Simulation summary

At the r2SCAN level, a Ga atom (bonded to 5 O; 3.91 Å from the defect) at an O vacancy (charge 0; the missing O was bonded to 1 In, 1 Ga and 1 Zn; nearest metals Zn at 1.7 Å, In at 1.8 Å, Ga at 2.4 Å, Zn at 2.9 Å and In at 3.2 Å) in amorphous 2:1:2 indium-gallium-zinc oxide (remark: not checked against measurements; a learned potential made the glass; with the core hole its sign may differ) shows an initial-state Ga 1s core-level binding energy shift relative to the Ga average in the defect-free film of 0.42 eV and a defect-induced initial-state shift in the Ga 1s binding energy of the same atom of 0.16 eV.
At the r2SCAN-D4//ωB97X-D3(BJ) level, the vapor-phase elimination of atomic F from HfHF₂ to give HfHF (remark: not checked against measurements) shows a bond dissociation energy at 0 K of 7.17 eV.
At the RPBE//rev-vdW-DF2 level, the reaction CH3CNCH* → CH2CNCH* + H* on Ir(111) (remark: not checked against measurements) shows a ΔrE for separately adsorbed species of 0.11 eV.
At the scalar-relativistic ωB97M-V level, an isolated neutral Mn–Sb atom pair (lowest-energy electronic solution found, vs. two non-interacting atoms) (remark: not checked against measurements) shows an interatomic potential at 0.3 Å of 8105.5 eV, an interatomic potential at 0.35 Å of 5471.6 eV, an interatomic potential at 0.4 Å of 3833.2 eV, an interatomic potential at 0.45 Å of 2774.1 eV, an interatomic potential at 0.5 Å of 2028.0 eV and an interatomic potential at 0.6 Å of 1088.0 eV.
At the DD-r2SCAN level, Cd on the Si site in quartz (SiO₂) in No. 154 (μ_tot(q = +2) = 4 μB, μ_tot(q = +1) = 3 μB, q = +1 in a metastable atomic configuration) (remark: the same atoms are lower as another defect; the spin is unsure; such values missed their lab check) shows a Franck–Condon relaxation energy in charge state +2 after a vertical transition from charge state +1 of 1.38 eV, a Huang–Rhys factor on the q = +2 potential energy surface, starting from the q = +1 structure of 55, an effective phonon frequency ħΩ for charge state +2 in the +2/+1 configuration coordinate diagram of 20 meV, a Franck–Condon relaxation energy in charge state +1 after a vertical transition from charge state +2 of 1.51 eV, a Huang–Rhys factor on the q = +1 potential energy surface, starting from the q = +2 structure of 51 and an effective phonon frequency ħΩ for charge state +1 in the +2/+1 configuration coordinate diagram of 24 meV.
At the PBE0-D3(BJ)//ωB97X-D3(BJ) level, the gas-phase dissociative electron attachment e⁻ + MoCl3(PMe3) → MoCl2(PMe3)⁻ + Cl (remark: not checked against measurements; a ground state's spin is unsure) shows a reaction threshold energy from thermochemistry at 0 K of 2.79 eV.
At the B2GP-PLYP-D3(BJ)//ωB97X-D3(BJ) level, the electron-induced dipolar dissociation of gaseous CHI into I⁻ and CH⁺ (remark: not checked against measurements; a ground state's spin is unsure) shows a reaction threshold energy from thermochemistry at 0 K of 10.48 eV.
At the r2SCAN+rVV10 level, SiH2Cl2 adsorbed on Si0.5Ge0.5(100), with OH on each dimer's Si and H on its Ge, on alternate sides of the row (coverage 0.82 per nm², intact) (remark: one random arrangement of the alloy) shows a shortest H···Cl hydrogen-bond distance (surface O-H donor) of 2.34 angstrom, a maximum adsorption-induced Si–Cl bond length change of 0.041 angstrom and a maximum adsorption-induced Si–H bond length change of -0.007 angstrom.